DFT results

Crystal & Space group & Method & Result \\
\hline
β-boron trioxide & Cmc2$_1$ & DFT (r2SCAN) & electron Fröhlich coupling constant α 1.39; large electron polaron binding energy 219.6 meV; phonon-renormalised electron mass (Fröhlich polaron) 0.818 m_0; Fröhlich hole–LO-phonon coupling constant α 3.64; optical dielectric constant entering the Fröhlich polaron model 2.89; static relative permittivity ε$_s$ entering the polaron model 6.2 \\
MgAl3SnN5 & I-4 & DFT (r2SCAN) & electron Fröhlich coupling constant α 0.59; large electron polaron binding energy 56.7 meV; phonon-renormalised electron mass (Fröhlich polaron) 0.306 m_0; optical dielectric constant entering the Fröhlich polaron model 4.84; static relative permittivity ε$_s$ entering the polaron model 8.8; ⟨ħω_LO⟩ 95 meV \\